LuBiTe (P4/nmm, tetragonal)
functional: r2SCAN+rVV10
total solar absorptance of a smooth, flat surface: 48 %
Q_LSP (−ε′/ε″) at 633 nm: 0.00
spectral reflectance at 633 nm: 41 %

CaZn2Ge2 (I4/mmm, tetragonal)
functional: r2SCAN meta-GGA
total solar absorptance of a smooth, flat surface: 48 %
Q_LSP (−ε′/ε″) at 633 nm: 0.00
spectral reflectance at 633 nm: 52 %
visible light transmittance of a film 10 nm thick: 17 %
reflectivity difference ΔR between polarisations at λ = 633 nm: 17 points
intermediate principal plasma energy normalized to the largest: 1

PtInGa (F-43m, cubic)
functional: r2SCAN meta-GGA
total solar absorptance of a smooth, flat surface: 24 %
Q_LSP (−ε′/ε″) at 633 nm: 2.15
spectral reflectance at 633 nm: 80 %
visible light transmittance of a film 10 nm thick: 51 %

LiMg2Ga3 (P-3m1, trigonal)
functional: r2SCAN meta-GGA
total solar absorptance of a smooth, flat surface: 20 %
Q_LSP (−ε′/ε″) at 300 nm: 2.03
spectral reflectance at 300 nm: 79 %
visible light transmittance of a film 10 nm thick: 16 %
reflectivity difference ΔR between polarisations at λ = 300 nm: 12 points

SrPd2Ga2 (I4/mmm, tetragonal)
functional: r2SCAN meta-GGA
total solar absorptance of a smooth, flat surface: 29 %
Q_LSP (−ε′/ε″) at 800 nm: 1.05
spectral reflectance at 800 nm: 74 %
visible light transmittance of a film 10 nm thick: 46 %
reflectivity difference ΔR between polarisations at λ = 800 nm: 11 points

CaZn4Al (Cmmm, orthorhombic)
functional: r2SCAN meta-GGA
total solar absorptance of a smooth, flat surface: 33 %
Q_LSP (−ε′/ε″) at 300 nm: 0.93
spectral reflectance at 300 nm: 62 %
visible light transmittance of a film 10 nm thick: 13 %
reflectivity difference ΔR between polarisations at λ = 300 nm: 18 points

ScZr2CTe (Cmcm)
functional: r2SCAN meta-GGA
total solar absorptance of a smooth, flat surface: 50 %
Q_LSP (−ε′/ε″) at 633 nm: 0.00
spectral reflectance at 633 nm: 48 %
visible light transmittance of a 10 nm thick film: 37 %

Cu5SnSb3 (Imm2, orthorhombic)
functional: r2SCAN+rVV10
total solar absorptance of a smooth, flat surface: 23 %
Q_LSP (−ε′/ε″) at 633 nm: 1.14
spectral reflectance at 633 nm: 77 %
visible light transmittance of a film 10 nm thick: 23 %
reflectivity difference ΔR between polarisations at λ = 633 nm: 2 points
imaginary part of the interband dielectric function averaged over 800–2500 nm: 69.7